DFT results

A complex of phosphorus replacing carbon and a carbon interstitial in 4H-SiC in P6_3mc, hexagonal (4H polytype, charge -1, on the C site with 4 Si at 1.88 to 1.90 Å, atom: P with 4 Si at 2.12 to 2.16 Å, part of the defect) was studied in DFT (r2SCAN), where its ground-state q_Bader(P) equals -2.02 e.